Computed values

harmonic transition-state theory on rev-vdW-DF2 predicts that SiH2I2* → SiHI2* + H* over Si-terminated NbSi2(10-12) in the presence of 3.9 N(CH3)2 per nm² (surface cell area 1.53 nm²) (remark: this method missed its lab check on clean surfaces' barriers; the surface itself rearranges; a bond is so stretched that an adsorbate may be little more than its pieces; the layer rearranges into a higher form than its reference, and a lower one may exist; an adsorbed state may be short-lived; only an estimate, as no saddle converged) has a log10 of the site-normalized backward rate constant in s⁻¹ at unit coverages, 300 °C of 2.4.
harmonic transition-state theory on optB88-vdW//rev-vdW-DF2 predicts that MoOBr(ads) → MoBr(ads) + O(ads) on Mo3Si(110) (Si termination, Si precoverage 17.7 nm⁻²) (surface cell area 1.35 nm²) (remark: the same calculation in rev-vdW-DF2 missed its lab check on clean surfaces' barriers; the surface itself rearranges; an adsorbed state may be short-lived; the saddle has no imaginary mode on a rigid slab; the search may have missed a lower arrangement of the layer) has a log10 of the site-normalized backward rate constant in s⁻¹ at unit coverages, 300 °C of 0.3.
harmonic transition-state theory on RPBE//rev-vdW-DF2 predicts that Si(CH3)3(N(C(CH3)(NCH3))(CH3))* → Si(CH3)2(N(C(CH3)(NCH3))(CH3))* + CH3* on the (111) surface of nickel has a log10 of the site-normalized backward rate constant in s⁻¹ at unit coverages, 300 °C of -4.7 and a log₁₀ of the surface reaction probability per collision from the gas phase at 300 °C of -28.2.
harmonic transition-state theory on rev-vdW-DF2 predicts that the surface reaction MoF5* + SiI3* → MoF4* + SiFI3* on the Si-terminated (10-11) surface of hexagonal MoSi2 (remark: this method missed its lab check on barriers; the surface itself rearranges; the path's real top is probably higher; only an estimate, as no saddle converged) has a log10 of the site-normalized backward rate constant in s⁻¹ at unit coverages, 300 °C of 1.8.
harmonic transition-state theory on optB88-vdW//rev-vdW-DF2 gives the reaction H2* + Cl* → HCl* + H* on Al-terminated RuAl(100) precovered with 5.6 Cl per nm² (surface cell area 1.07 nm²) (remark: the same calculation in rev-vdW-DF2 missed its lab check on clean surfaces' barriers; an adsorbed state may be short-lived; the search may have missed a lower arrangement of the layer) a log10 of the site-normalized backward rate constant in s⁻¹ at unit coverages, 300 °C of 9.0.
harmonic transition-state theory on RPBE//rev-vdW-DF2 predicts that Si3H8(ads) → SiH3SiH2(ads) + SiH3(ads) on the Si-terminated (10-12) surface of TaSi2 at a CH3 precoverage of 7.9 nm⁻² (surface cell area 1.53 nm²) (remark: the surface itself rearranges; the layer rearranges into a higher form than its reference, and a lower one may exist; an adsorbed state may be short-lived; the layer has a lower arrangement that the search missed; counts from the reactant's rearranged layer; the top may be too high, as its layer is in a higher form than the reactant's; further bonds break past the saddle) has a log10 of the site-normalized backward rate constant in s⁻¹ at unit coverages, 300 °C of -1.5.
harmonic transition-state theory on r2SCAN+rVV10//rev-vdW-DF2 predicts that the cleavage of CHOH* into HCO* and H* on the Al/Cu-terminated (101) surface of θ-phase CuAl2 (remark: the same calculation in rev-vdW-DF2 missed its lab check on barriers; the surface itself rearranges) has a log10 of the site-normalized backward rate constant in s⁻¹ at unit coverages, 300 °C of -0.8.
harmonic transition-state theory on rev-vdW-DF2 gives the AlH(CH3)2 + NiCl2 → AlH(CH3)2Cl + NiCl reaction with all species adsorbed on Al-terminated NiAl(100) (remark: this method missed its lab check on barriers; a bond is so stretched that an adsorbate may be little more than its pieces) a log10 of the site-normalized backward rate constant in s⁻¹ at unit coverages, 300 °C of 9.9.
harmonic transition-state theory on RPBE//rev-vdW-DF2 predicts that the reaction Ru(PhEt)(chd)* + O* → Ru(cyclo[C(CHCH3)CHCHCHCHCH])(chd)* + OH* on Ru(10-11) (PhEt: ethylbenzene, chd: 1,3-cyclohexadiene) (remark: an adsorbate's ring lies on the surface, and has nearly left its metal) has a log10 of the site-normalized backward rate constant in s⁻¹ at unit coverages, 300 °C of -13.6.
harmonic transition-state theory on optB88-vdW//rev-vdW-DF2 predicts that the reaction cyclo[CCCHCHCH]* → CHCHCHCC* on Al/Cu-terminated η2-CuAl(001) (axes b < c < a) (remark: the same calculation in rev-vdW-DF2 missed its lab check on barriers; the surface itself rearranges) has a lg(k_rev/s⁻¹) at 300 °C of 7.6.
harmonic transition-state theory on RPBE//rev-vdW-DF2 gives the reaction H2* → 2 H* on Al-terminated Al3Ti(110) precovered with 11.4 Cl per nm² (surface cell area 1.4 nm²) (remark: the surface itself rearranges; the layer rearranges into a lower form than its reference; an adsorbed state may be short-lived; the layer has a lower arrangement that the search missed; the barrier may be far too high, as the path may not begin at the reactant's lowest pose; may include a further rebuilding of the surface; a lower path may have been missed; DFT didn't follow the whole path) a log10 of the site-normalized backward rate constant in s⁻¹ at unit coverages, 300 °C of 3.5.
harmonic transition-state theory on optB88-vdW//rev-vdW-DF2 predicts that the reaction HCl* → Cl* + H* on Si-terminated MnP-type RhSi(011) (axes b < a < c) precovered with 15.2 F per nm² (surface cell area 1.58 nm²) (remark: the same calculation in rev-vdW-DF2 missed its lab check on clean surfaces' barriers; the surface itself rearranges; the layer rearranges into a lower form than its reference; an adsorbed state may be short-lived; the layer has a lower arrangement that the search missed; may include a further rebuilding of the surface; the layer is metastable; only an estimate, as no saddle converged; may be too fast, as any rise to the separated fragments isn't counted; a reactant or product has no intact minimum) has a log10 of the site-normalized backward rate constant in s⁻¹ at unit coverages, 300 °C of 6.6.
harmonic transition-state theory on rev-vdW-DF2 gives the reaction HfCp2(NH)* + H* → HfCp(NH)* + CpH* on Hf/N-terminated HfN(100) (remark: this method missed its lab check on barriers; the saddle is only one stage's, and another may be higher; the barrier may be far too high, as the path may not begin at the reactant's lowest pose; DFT didn't follow the whole path) a log10 of the site-normalized backward rate constant in s⁻¹ at unit coverages, 300 °C of 0.9.
harmonic transition-state theory on optB88-vdW//rev-vdW-DF2 predicts that RhCl(CO)2* + Zn* → Rh(CO)2* + ZnCl* on Rh(111) (remark: the same calculation in rev-vdW-DF2 missed its lab check on barriers; a ligand is bound by another atom than usual; close to its periodic image, so may depend on the cell's size; a lower path, on which other bonds change too, may exist) has a log10 of the site-normalized backward rate constant in s⁻¹ at unit coverages, 300 °C of 9.7.
harmonic transition-state theory on rev-vdW-DF2 predicts that the reaction HI* → H* + I* on Ni/Si-terminated NiSi(111) precovered with 6.0 I per nm² (1.16 nm² cell) (remark: this method missed its lab check on clean surfaces' barriers; the surface itself rearranges; the layer rearranges into a higher form than its reference, and a lower one may exist) has a log10 of the site-normalized backward rate constant in s⁻¹ at unit coverages, 300 °C of 4.4.
harmonic transition-state theory on r2SCAN+rVV10//rev-vdW-DF2 gives the cleavage of SiH2I2* into SiHI2* and H* on the (100) face of Co/Si-terminated CoSi predosed with 1.3 iPr-amd per square nanometre (1.56 nm² cell, iPr-amd: N,N'-diisopropylacetamidinate) (remark: the same calculation in rev-vdW-DF2 missed its lab check on clean surfaces' barriers; a bond is so stretched that an adsorbate may be little more than its pieces; the slab's lower magnetic state isn't used) a log10 of the site-normalized backward rate constant in s⁻¹ at unit coverages, 300 °C of 5.5.
harmonic transition-state theory on optB88-vdW//rev-vdW-DF2 predicts that SiH2Cl* → SiHCl* + H* on the Sc/Si-terminated ScSi(010) surface (lattice constants c < a < b) (remark: the same calculation in rev-vdW-DF2 missed its lab check on barriers; a pose with a barely broken bond is lower; the barrier may be far too high, as the top wasn't joined to the reactant; no saddle, as the path falls straight to the products) has a log10 of the site-normalized backward rate constant in s⁻¹ at unit coverages, 300 °C of 9.4.
harmonic transition-state theory on RPBE//rev-vdW-DF2 gives the ALD surface step N2H4* + Cl* → NH2NH* + HCl* on Ir(111) with 7.8 nm⁻² of preadsorbed Cl (surface cell area 1.03 nm²) (remark: the barrier may be too high, as the path starts above the reactants' lowest state; the layer rearranges into a higher form than its reference, and a lower one may exist; the search may have missed a lower arrangement of the layer) a log10 of the site-normalized backward rate constant in s⁻¹ at unit coverages, 300 °C of 8.4.
harmonic transition-state theory on RPBE//rev-vdW-DF2 predicts that the reaction Mo(CO)5* → Mo(CO)4* + CO* on Mo/N-terminated β-Mo2N(001) (remark: a bond is so stretched that an adsorbate may be little more than its pieces; a ligand is bound by another atom than usual; only an estimate, as no saddle converged) has a log10 of the site-normalized backward rate constant in s⁻¹ at unit coverages, 300 °C of 13.1.
harmonic transition-state theory on RPBE//rev-vdW-DF2 gives the reaction W(C6H6)2* → W(cyclo[CCHCHCHCHCH])(C6H6)* + H* on W(110) (remark: an adsorbate's ring lies on the surface, and has nearly left its metal) a log10 of the site-normalized backward rate constant in s⁻¹ at unit coverages, 300 °C of -24.4.
harmonic transition-state theory on rev-vdW-DF2 predicts that the reaction SiH3CH3* → CH3* + SiH3* on Si-terminated IrSi(011) (axes b < a < c) precovered with 4.4 PF3 per nm² (surface cell area 1.57 nm²) (remark: this method missed its lab check on clean surfaces' barriers; an adsorbed state may be short-lived) has a log10 of the site-normalized backward rate constant in s⁻¹ at unit coverages, 300 °C of -7.1.
harmonic transition-state theory on r2SCAN+rVV10//rev-vdW-DF2 gives SiH2I2* dissociation to SiHI2* + H* over I-precovered (5.9 nm⁻²), Si-terminated C54-TiSi2(111) (surface cell area 1.36 nm²) (remark: the same calculation in rev-vdW-DF2 missed its lab check on clean surfaces' barriers; the surface itself rearranges; the layer rearranges into a higher form than its reference, and a lower one may exist; the layer has a lower arrangement that the search missed; only an estimate, as no saddle converged) a log10 of the site-normalized backward rate constant in s⁻¹ at unit coverages, 300 °C of 2.6.
harmonic transition-state theory on r2SCAN+rVV10//rev-vdW-DF2 gives the reaction chain-C6* → CCCCC* + C* on Al/Co-terminated CoAl(110) (chain-C6: a chain of bare carbon atoms) (remark: the same calculation in rev-vdW-DF2 missed its lab check on barriers; the slab's lower magnetic state isn't used) a log10 of the site-normalized backward rate constant in s⁻¹ at unit coverages, 300 °C of 0.1.
harmonic transition-state theory on RPBE//rev-vdW-DF2 predicts that the decomposition of adsorbed Co(CH3C(O)CC(CH3)O)(acac) to adsorbed Co(acac) and CH3C(O)CC(CH3)O fragments on CoSi2(110) with Co/Si termination (acac: acetylacetonate) (remark: the surface itself rearranges; the barrier may be too low, as DFT didn't follow the whole path; the barrier may be far too high, as the path may not begin at the reactant's lowest pose) has a log10 of the site-normalized backward rate constant in s⁻¹ at unit coverages, 300 °C of -7.3.
harmonic transition-state theory on rev-vdW-DF2 gives the reaction Ti(N(CH3)2)3(Cp)* → Ti(cyclo[CCHCHCHCH])(N(CH3)2)3* + H* on Si-terminated TiSi(210) (axes b < c < a) (remark: this method missed its lab check on barriers; an adsorbate's ring lies on the surface, and has nearly left its metal; the barrier may be too low, as DFT didn't follow the whole path) a log10 of the site-normalized backward rate constant in s⁻¹ at unit coverages, 300 °C of -0.1.
harmonic transition-state theory on RPBE//rev-vdW-DF2 predicts that SiI3OCH3* → CH3O* + SiI3* on the Si-terminated ZrSi2(021) surface (c < a < b) (remark: the path may rise further; only an estimate, as no saddle converged; further bonds break past the saddle) has a log10 of the site-normalized backward rate constant in s⁻¹ at unit coverages, 300 °C of 1.5 and a log₁₀ of the surface reaction probability per collision from the gas phase at 300 °C of -11.3.
harmonic transition-state theory on r2SCAN+rVV10//rev-vdW-DF2 predicts that the elementary step SiBr2I2* → SiBrI2* + Br* on the Si-terminated (210) surface of HfSi (cell with b < c < a) (remark: the same calculation in rev-vdW-DF2 missed its lab check on barriers; it probably has a faster way to split) has a log10 of the site-normalized backward rate constant in s⁻¹ at unit coverages, 300 °C of 5.5 and a log₁₀ of the surface reaction probability per collision from the gas phase at 300 °C of 0.0.
harmonic transition-state theory on rev-vdW-DF2 predicts that Ir(CH2CHCH)* → Ir* + CH2CHCH* on the Al/Ir-terminated IrAl(110) surface with 5.9 Al(CH3) nm⁻² preadsorbed (surface cell area 1.02 nm²) (remark: this method missed its lab check on clean surfaces' barriers; the saddle is mainly another motion than the bond's breaking) has a log10 of the site-normalized backward rate constant in s⁻¹ at unit coverages, 300 °C of 3.5.
harmonic transition-state theory on RPBE//rev-vdW-DF2 predicts that the reaction Zr(CH3)2Cp2* → Zr(CH3)2(Cp)* + (Cp)* on Al-terminated D023-ZrAl3(110) (remark: the barrier may be far too high, as the path may not begin at the reactant's lowest pose; the saddle is mainly another motion than the bond's breaking) has a log10 of the site-normalized backward rate constant in s⁻¹ at unit coverages, 300 °C of -5.3 and a log₁₀ of the surface reaction probability per collision from the gas phase at 300 °C of -22.5.
harmonic transition-state theory on optB88-vdW//rev-vdW-DF2 gives the decomposition of surface-bound HCOOH to surface-bound CHOH and O on Mo(321) with 9.0 coadsorbed CO per nm² (surface cell area 1.11 nm²) (remark: the same calculation in rev-vdW-DF2 missed its lab check on clean surfaces' barriers; the layer rearranges into a higher form than its reference, and a lower one may exist; the layer has a lower arrangement that the search missed; the barrier may be too high, as the path starts above the reactants' lowest state; the search may have missed a lower arrangement of the layer) a log10 of the site-normalized backward rate constant in s⁻¹ at unit coverages, 300 °C of 3.9.
harmonic transition-state theory on optB88-vdW//rev-vdW-DF2 predicts that the reaction Ta(CH3)3(NH2)Cl2* + H* → Ta(CH3)2(NH2)Cl2* + CH4* on N-terminated ε-TaN(10-11) (remark: the same calculation in rev-vdW-DF2 missed its lab check on barriers; a bond is so stretched that an adsorbate may be little more than its pieces; the barrier may be far too high, as the path may not begin at the reactant's lowest pose; the path may not begin at the reactant's pose; no saddle, as the path falls straight to the products) has a log10 of the site-normalized backward rate constant in s⁻¹ at unit coverages, 300 °C of -10.6.
harmonic transition-state theory on r2SCAN+rVV10//rev-vdW-DF2 predicts that the decomposition of RhCl(CO)* to RhCl* + CO* on Cl-covered Al/Rh-terminated RhAl(110) at 4.0 Cl/nm² (surface cell area 1.01 nm²) (remark: the same calculation in rev-vdW-DF2 missed its lab check on clean surfaces' barriers; the barrier may be too high, as the path starts above the reactants' lowest state) has a log10 of the site-normalized backward rate constant in s⁻¹ at unit coverages, 300 °C of 9.3.